Calculated properties

wurtzite BeO (P6<sub>3</sub>mc, #186), diffusion of interstitial bromine, charge state -1 / HSE / 3D migration barrier: 2.71 eV
orthorhombic CdCsP<sub>3</sub>O<sub>9</sub> (Pnma, #62), lithium substitutional on cadmium (Li<sub>Cd</sub>) / r2SCAN with HSE06 band edges (remark: further charges may be stable) / ZPL of the conduction-band-to-defect transition (initial charge state 0): 4.47 eV / d<sub>FC</sub> (electron capture, initial charge state 0): 1.53 eV / avg. phonon energy (e⁻ capture at q = 0): 94 meV / lower bound on the Huang–Rhys factor S for electron capture in charge state 0: 16.4 / classical barrier for nonradiative electron capture in the 0 charge state: 1.42 eV / emission maximum assuming radiative electron capture by a center of charge 0: 2.94 eV
triclinic Al<sub>11</sub>Mn<sub>4</sub>, dilute-limit Sn incorporation / r²SCAN (remark: it replaces Al; with a chemical potential of -0.1 eV for the replaced atom) / dissolution energy from the elemental solute: 0.99 eV
weberite-type TaLa<sub>3</sub>O<sub>7</sub> (Cmcm, #63), (011) slab, top layer O, then 2 O, from the bulk band edges / r²SCAN / valence band maximum below the vacuum level: 5.95 eV
rhombohedral ordered Mg<sub>0.5</sub>Cd<sub>0.5</sub>O (R-3m, #166) / r²SCAN / distance between the nearest magnesium and oxygen atoms: 2.14 Å / distance between the nearest cadmium and oxygen atoms: 2.34 Å
pyrochlore Sc<sub>2</sub>Si<sub>2</sub>O<sub>7</sub>, nickel substitutional on scandium (Ni<sub>Sc</sub>), in the growth regime where the defect forms most readily / r2SCAN with HSE06 band edges / E<sub>f</sub>(q = +1, E<sub>F</sub> = E<sub>VBM</sub>): 1.08 eV / E<sub>f</sub>(q = 0, E<sub>F</sub> = E<sub>VBM</sub>): 1.39 eV / E<sub>f</sub>(q = -1, E<sub>F</sub> = E<sub>VBM</sub>): 2.74 eV / E<sub>f</sub>(q = -2, E<sub>F</sub> = E<sub>VBM</sub>): 7.38 eV / E<sub>f</sub>(q = -3, E<sub>F</sub> = E<sub>VBM</sub>): 13.07 eV
orthorhombic Zn<sub>3</sub>CuZr<sub>2</sub> (Pmm2, #25), (001) slab, top layer half a layer of Zn, then Zr and Zn / r²SCAN / work function Φ: 4.50 eV
Ba6SrZr(BO3)6 (R-3), (10-11) surface, ending in BO over SrO2, from the bulk band edges / r²SCAN / electron affinity (EA): 1.45 eV
trigonal Sc<sub>2</sub>YN<sub>3</sub> (P-3m1, #164), zirconium substitutional on yttrium (Zr<sub>Y</sub>), in the growth regime where the defect forms most readily / r2SCAN with HSE06 band edges (remark: Its formation energy is below zero at every Fermi level, so either the crystal takes up this defect in bulk, or a competing phase that would limit it isn't listed) / E<sub>f</sub>(q = +1, E<sub>F</sub> = E<sub>VBM</sub>): -1.38 eV / E<sub>f</sub>(q = 0, E<sub>F</sub> = E<sub>VBM</sub>): -0.47 eV
rhombohedral NbSe<sub>2</sub> (R3m, #160) / r2SCAN+rVV10 / E<sub>exfol</sub>: 22.1 meV/Å^2 / layer exfoliation energy (ΔE<sub>exf</sub>): 77 meV atom⁻¹ / ionization potential of the 2D sheet: 5.61 eV / single-layer electron affinity: 5.52 eV
monoclinic KZrHP<sub>2</sub>O<sub>8</sub> (P2/c, #13), interstitial potassium (K<sub>i</sub>) / r2SCAN with HSE06 band edges (remark: further charges may be stable) / no. of unpaired electrons for defect charge +1: 0.00 / no. of unpaired electrons for defect charge 0: 1
GdCr<sub>0.5</sub>V<sub>0.5</sub>O<sub>3</sub> (Pnma, #62), random solid solution / r2SCAN+U / heat of formation: -3.20 eV atom⁻¹
AgAuIn2O4 (P-6m2), interstitial O / r2SCAN with HSE06 band edges (remark: further charges may be stable) / no. of unpaired electrons for defect charge 0: 0.00 / no. of unpaired electrons for defect charge -1: 1
monoclinic Ir<sub>2</sub>SnS<sub>5</sub> (P2/m, #10) / r2SCAN+rVV10 / volume per atom: 19.4 Å3/atom
rhombohedral Hf<sub>5</sub>Ga<sub>2</sub>N<sub>3</sub> (R-3m, #166), (01-12) slab, top layer Ga, then Hf, Hf, N and HfN / r²SCAN / work function Φ: 3.43 eV
orthorhombic SbP<sub>5</sub>O<sub>14</sub> (Pnma, #62), interstitial antimony (Sb<sub>i</sub>), in the growth regime where the defect forms most readily / r2SCAN with HSE06 band edges (remark: further charges may be stable) / formation energy ΔE<sub>f</sub> with the Fermi level at the center of the bandgap: 1.91 eV
β-Ga<sub>2</sub>O<sub>3</sub>, vacancy-mediated oxygen self-diffusion, charge state +2 / RPA+ on HSE06's orbitals (remark: not checked against measurements) / migration energy for a nearest-neighbour jump of 2.61 Å: 1.66 eV
orthorhombic Sn<sub>2</sub>Ti<sub>3</sub>O<sub>10</sub> (Cmm2, #35), (110) slab, top layer 5 O, then Ti<sub>2</sub>Sn<sub>3</sub>, from the bulk band edges / r²SCAN / valence band maximum below the vacuum level: 7.95 eV
Mn0.25Zn0.75Pd (P4/mmm), random alloy / r²SCAN / heat of formation: -0.57 eV atom⁻¹
NbP (I41md), dilute Y solute / r²SCAN (remark: it replaces Nb) / ΔH<sub>soln</sub> (at solute saturation): 2.70 eV / volume change of the host lattice: 11.4 Å³ per solute atom
CaYCuSe2S (Cmcm), (011) surface, ending in Cu over Se / r²SCAN / E − E<sub>VBM</sub> of occupied surface states: 0.59 eV / isotropic surface stress f (tensile positive): 1.0 N/m
B1 MgO, pair made of a vacant oxygen site and a nitrogen substitutional on oxygen (Va<sub>O</sub>–N<sub>O</sub>) / r²SCAN (remark: N_O–v_O(+5) may not be converged) / metastable (5+/4+) defect level above the top of the valence band: -0.88 eV
Cr7(PO4)6 (P-1) / r2SCAN+U / heat of formation: -2.41 eV atom⁻¹
orthorhombic Zn<sub>3</sub>Tb (Pnma, #62), (100) slab, top layer Zn, then TbZn / r²SCAN / work function Φ: 3.66 eV